First-principles data

SrFeRuO6 (space group P312) by r2SCAN+U -> rms displacement along one axis at 0 K (Sr) 0.042 Å, rms displacement along one axis at 0 K (Fe) 0.037 Å, rms displacement along one axis at 0 K (Ru) 0.033 Å, rms displacement along one axis at 0 K (O) 0.057 Å
ordered Mg0.2Cd0.8Te (space group I-4m2) by r2SCAN+rVV10 -> rms displacement along one axis at 0 K (Mg) 0.064 Å, rms displacement along one axis at 0 K (Cd) 0.049 Å, rms displacement along one axis at 0 K (Te) 0.044 Å
BaPd(SeO3)2 (space group C2/c) by r2SCAN -> rms displacement along one axis at 0 K (Ba) 0.041 Å, rms displacement along one axis at 0 K (Pd) 0.039 Å, rms displacement along one axis at 0 K (Se) 0.043 Å, rms displacement along one axis at 0 K (O) 0.067 Å
As2 Eu1 Ga2 O7 (space group R32) by r2SCAN -> rms displacement along one axis at 0 K (Eu) 0.038 Å, rms displacement along one axis at 0 K (Ga) 0.040 Å, rms displacement along one axis at 0 K (As) 0.041 Å, rms displacement along one axis at 0 K (O) 0.068 Å
Ag2 Cd1 Ge1 Se1 Te3 (space group Cm) by r2SCAN+rVV10 -> rms displacement along one axis at 0 K (Ag) 0.057 Å, rms displacement along one axis at 0 K (Cd) 0.051 Å, rms displacement along one axis at 0 K (Ge) 0.044 Å, rms displacement along one axis at 0 K (Te) 0.044 Å, rms displacement along one axis at 0 K (Se) 0.047 Å
Al2 Mn1 S2 Se2 (space group C2) by r2SCAN -> rms displacement along one axis at 0 K (Mn) 0.051 Å, rms displacement along one axis at 0 K (Al) 0.053 Å, rms displacement along one axis at 0 K (Se) 0.045 Å, rms displacement along one axis at 0 K (S) 0.054 Å
LaRhSbO6 (space group P312) by r2SCAN -> rms displacement along one axis at 0 K (La) 0.035 Å, rms displacement along one axis at 0 K (Rh) 0.031 Å, rms displacement along one axis at 0 K (Sb) 0.030 Å, rms displacement along one axis at 0 K (O) 0.057 Å
ordered AgInTe1.5Se0.5 (space group C2) by r2SCAN+rVV10 -> rms displacement along one axis at 0 K (Ag) 0.056 Å, rms displacement along one axis at 0 K (In) 0.045 Å, rms displacement along one axis at 0 K (Te) 0.044 Å, rms displacement along one axis at 0 K (Se) 0.047 Å
Ga2 S3 Se1 Zn1 (space group P1) by r2SCAN -> rms displacement along one axis at 0 K (Zn) 0.048 Å, rms displacement along one axis at 0 K (Ga) 0.043 Å, rms displacement along one axis at 0 K (Se) 0.042 Å, rms displacement along one axis at 0 K (S) 0.051 Å
β-Ga2Se3 (space group Cc) by r2SCAN -> rms displacement along one axis at 0 K (Ga) 0.045 Å, rms displacement along one axis at 0 K (Se) 0.045 Å
wülfingite (Zn(OH)2) by r2SCAN -> rms displacement along one axis at 0 K (Zn) 0.047 Å, rms displacement along one axis at 0 K (O) 0.064 Å, rms displacement along one axis at 0 K (H) 0.126 Å
Co1 Ni1 O6 Te2 (space group C2) by r2SCAN+U -> rms displacement along one axis at 0 K (Ni) 0.042 Å, rms displacement along one axis at 0 K (Co) 0.045 Å, rms displacement along one axis at 0 K (Te) 0.037 Å, rms displacement along one axis at 0 K (O) 0.061 Å
As1 Cd1 Sb1 Sn1 (space group Cc) by r2SCAN+rVV10 -> rms displacement along one axis at 0 K (Cd) 0.048 Å, rms displacement along one axis at 0 K (Sn) 0.041 Å, rms displacement along one axis at 0 K (Sb) 0.041 Å, rms displacement along one axis at 0 K (As) 0.045 Å
Fe1 Mn3 O8 (space group P6_3mc) by r2SCAN+U -> rms displacement along one axis at 0 K (Mn) 0.035 Å, rms displacement along one axis at 0 K (Fe) 0.037 Å, rms displacement along one axis at 0 K (O) 0.051 Å
Ga1 Mn1 Nb1 O6 (space group P4_2nm) by r2SCAN+U -> rms displacement along one axis at 0 K (Mn) 0.034 Å, rms displacement along one axis at 0 K (Ga) 0.037 Å, rms displacement along one axis at 0 K (Nb) 0.033 Å, rms displacement along one axis at 0 K (O) 0.052 Å
As1 Au1 O2 (space group C2) by r2SCAN+rVV10 -> rms displacement along one axis at 0 K (Au) 0.037 Å, rms displacement along one axis at 0 K (As) 0.040 Å, rms displacement along one axis at 0 K (O) 0.065 Å
KPtIO6 (space group P312) by r2SCAN -> rms displacement along one axis at 0 K (K) 0.061 Å, rms displacement along one axis at 0 K (Pt) 0.028 Å, rms displacement along one axis at 0 K (I) 0.030 Å, rms displacement along one axis at 0 K (O) 0.056 Å
Cr1 Ho1 O4 (space group I4_122) by r2SCAN+U -> rms displacement along one axis at 0 K (Ho) 0.030 Å, rms displacement along one axis at 0 K (Cr) 0.036 Å, rms displacement along one axis at 0 K (O) 0.060 Å
Mg2FePtO6 (space group R3) by r2SCAN+U -> rms displacement along one axis at 0 K (Mg) 0.050 Å, rms displacement along one axis at 0 K (Fe) 0.039 Å, rms displacement along one axis at 0 K (Pt) 0.025 Å, rms displacement along one axis at 0 K (O) 0.053 Å
Bi1 Mn1 O6 W1 (space group Cc) by r2SCAN+U -> rms displacement along one axis at 0 K (Bi) 0.033 Å, rms displacement along one axis at 0 K (Mn) 0.040 Å, rms displacement along one axis at 0 K (W) 0.029 Å, rms displacement along one axis at 0 K (O) 0.058 Å
β-Ti(H2PO4)(PO4) by r2SCAN+rVV10 -> rms displacement along one axis at 0 K (Ti) 0.039 Å, rms displacement along one axis at 0 K (H) 0.148 Å, rms displacement along one axis at 0 K (P) 0.042 Å, rms displacement along one axis at 0 K (O) 0.063 Å
Au2 Ba1 S4 Si1 (space group I222) by r2SCAN+rVV10 -> rms displacement along one axis at 0 K (Ba) 0.047 Å, rms displacement along one axis at 0 K (Au) 0.041 Å, rms displacement along one axis at 0 K (Si) 0.050 Å, rms displacement along one axis at 0 K (S) 0.054 Å
hexagonal Co3N by r2SCAN -> rms displacement along one axis at 0 K (Co) 0.040 Å, rms displacement along one axis at 0 K (N) 0.052 Å
MnGa2TeSe3 (space group P1) by r2SCAN+rVV10 -> rms displacement along one axis at 0 K (Mn) 0.051 Å, rms displacement along one axis at 0 K (Ga) 0.045 Å, rms displacement along one axis at 0 K (Te) 0.041 Å, rms displacement along one axis at 0 K (Se) 0.045 Å